First-principles data

zinc-blende BePo
functional: r2SCAN+rVV10
net magnetic moment μ: 0.00 μB per atom

MgSiBP<sub>3</sub> [Cc, monoclinic]
functional: r²SCAN
net magnetic moment μ: 0.00 μB per atom